{"formula": "Co3Ag", "sg": "P-6m2", "case": "Mg_Ag, 1 in every 9 substituted", "xc": "DFT (PBEsol)", "remark": "doubtful", "substitution energy E_sub [eV]": -0.98}
{"formula": "keatite (silica)", "case": "Se_O (site 1 of 3), 1 in every 24 substituted", "xc": "HSE06 hybrid DFT", "substitution energy E_sub [eV]": 4.42}
{"formula": "In2Al2N3Sb", "sg": "Pm", "case": "Si substituting for N (site 3 of 6), 1 in 12", "xc": "DFT (PBEsol)", "substitution energy E_sub [eV]": 2.91}
{"formula": "SnGe3Si10", "sg": "R3m", "case": "In_Ge (site 2 of 3), 1 in every 9 substituted", "xc": "optB88-vdW", "remark": "doubtful: it includes the strain energy of another functional's geometry", "substitution energy E_sub [eV]": 0.86}
{"formula": "Ti3Nb13", "sg": "Amm2", "case": "Sc_Ti (next to 12 Nb and 2 Ti), 1 in every 6 substituted", "xc": "HSE06 hybrid DFT", "remark": "doubtful: it includes the strain energy of another functional's geometry", "substitution energy E_sub [eV]": 0.28}
{"formula": "HfSiC2", "sg": "P-4m2", "case": "Sb_Si, 1 in every 8 substituted", "xc": "r2SCAN meta-GGA", "substitution energy E_sub [eV]": 2.23}
{"formula": "Sr2AuBiO6", "sg": "C2/m", "case": "Lu substituting for Sr, 1 in 10", "xc": "HSE06 hybrid DFT", "remark": "doubtful: it includes the strain energy of another functional's geometry", "substitution energy E_sub [eV]": -0.92}
{"formula": "PdCu7", "sg": "Fm-3m", "case": "Ag_Pd, 1 in every 4 substituted", "xc": "MACE-MPA-0 (machine-learned potential)", "substitution energy E_sub [eV]": 0.87}
{"formula": "InGa5P3As3", "sg": "P3m1", "case": "Zn_In, 1 in every 4 substituted", "xc": "DFT (PBEsol)", "substitution energy E_sub [eV]": -0.22}
{"formula": "NaCa2AgBr6", "sg": "R3", "case": "In substituting for Ca (site 1 of 2), 1 in 6", "xc": "PET-OMat-S (machine-learned potential)", "substitution energy E_sub [eV]": 4.31}
{"formula": "Ca2Ru2O7", "sg": "I41/amd", "case": "Se_Ru, 1 in every 8 substituted", "xc": "SevenNet-0 (machine-learned potential)", "substitution energy E_sub [eV]": 1.13}
{"formula": "Ag2Te2Se", "sg": "P-1", "case": "Pb_Ag (next to 3 Ag and 5 Te), 1 in every 12 substituted", "xc": "r2SCAN-L", "remark": "doubtful: it includes the strain energy of another functional's geometry", "substitution energy E_sub [eV]": -0.22}
{"formula": "V5S4", "sg": "I4/m", "case": "Sb_V (12-fold site), 1 in every 15 substituted", "xc": "AM05", "remark": "doubtful: it includes the strain energy of another functional's geometry", "substitution energy E_sub [eV]": 4.23}
{"formula": "AlB2P3", "sg": "P63mc", "case": "Ga_B (site 2 of 2), 1 in every 16 substituted", "xc": "PET-MAD-S 1.6 (machine-learned potential)", "substitution energy E_sub [eV]": 0.44}
{"formula": "NiAs-type scandium monotelluride", "sg": "P63/mmc", "case": "Ag_Sc, 1 in every 18 substituted", "xc": "DFT (PBEsol)", "remark": "doubtful", "substitution energy E_sub [eV]": 1.70}
{"formula": "Cu3Au-type VIr3", "case": "Ti_V, 1 in every 8 substituted", "xc": "r2SCAN+SOC", "substitution energy E_sub [eV]": -1.16}
{"formula": "BeAg2GeSe4", "sg": "I-4", "case": "P_Se, 1 in every 16 substituted", "xc": "r2SCAN meta-GGA", "remark": "doubtful: a missing or small moment may come from starting with too little spin, or none", "substitution energy E_sub [eV]": 1.41}
{"formula": "fcc iron", "sg": "Fm-3m", "case": "Cd_Fe, 1 in every 27 substituted", "xc": "SevenNet-l3i5 (machine-learned potential)", "substitution energy E_sub [eV]": 1.45}
{"formula": "stannite-type Cu2HgSnTe4", "case": "Cr_Hg, 1 in every 4 substituted", "xc": "HSE06 hybrid DFT", "substitution energy E_sub [eV]": 0.27}
{"formula": "tungstenite (tungsten disulfide)", "sg": "P63/mmc", "case": "Mn_W, 1 in every 8 substituted", "xc": "PET-OMat-S+D3(BJ) (machine-learned potential)", "substitution energy E_sub [eV]": 1.24}
{"formula": "cadmium indium selenide (CdIn2Se4)", "sg": "Fmm2", "case": "Sn_In (site 2 of 2), 1 in every 8 substituted", "xc": "DFT-LDA", "remark": "doubtful: it includes the strain energy of another functional's geometry", "substitution energy E_sub [eV]": 1.10}
{"formula": "tritin tetroxide (Sn3O4)", "sg": "P21/c", "case": "Tl_Sn (3-fold site), 1 in every 12 substituted", "xc": "BEEF-vdW", "remark": "doubtful: it includes the strain energy of another functional's geometry", "substitution energy E_sub [eV]": 2.23}
{"formula": "Ti5GeSb2", "sg": "C2/c", "case": "Si_Ge, 1 in every 4 substituted", "xc": "r2SCAN meta-GGA", "substitution energy E_sub [eV]": -0.31}
{"formula": "TiMo3S4Se4", "sg": "P3m1", "case": "Br_S (site 1 of 4), 1 in every 16 substituted", "xc": "HSE06+D3(BJ)", "substitution energy E_sub [eV]": 1.62}
{"formula": "Cu3PSe4", "sg": "I-42m", "case": "Si substituting for P, 1 in 4", "xc": "r2SCAN meta-GGA", "substitution energy E_sub [eV]": -1.33}
{"formula": "AgBi2O3F", "sg": "P21/m", "case": "Mg_Ag, 1 in every 4 substituted", "xc": "r2SCAN meta-GGA", "substitution energy E_sub [eV]": -2.79}
{"formula": "CaAu2Al", "sg": "P63/mmc", "case": "La_Ca, 1 in every 8 substituted", "xc": "DFT (PBEsol)", "substitution energy E_sub [eV]": -0.11}
{"formula": "kesterite Cu2ZnSnSe4", "sg": "I-4", "case": "Mo substituting for Cu (site 1 of 2), 1 in 8", "xc": "DFT (PBEsol)", "substitution energy E_sub [eV]": 2.25}
{"formula": "Ca2Pd9Bi", "sg": "P4/mmm", "case": "Zn_Pd (site 1 of 4), 1 in every 18 substituted", "xc": "r2SCAN meta-GGA", "substitution energy E_sub [eV]": -0.05}
{"formula": "Ta7Nb5", "sg": "Cmmm", "case": "Mo_Nb (site 3 of 3), 1 in every 10 substituted", "xc": "HSE06 hybrid DFT", "substitution energy E_sub [eV]": -0.28}
{"formula": "HfAuAg", "sg": "P4/nmm", "case": "Ni_Au, 1 in every 8 substituted", "xc": "HSE06 hybrid DFT", "substitution energy E_sub [eV]": 0.65}
{"formula": "strontium scandate (SrSc2O4)", "sg": "Cmcm", "case": "K_Sr, 1 in every 6 substituted", "xc": "HSE06 hybrid DFT", "substitution energy E_sub [eV]": 4.99}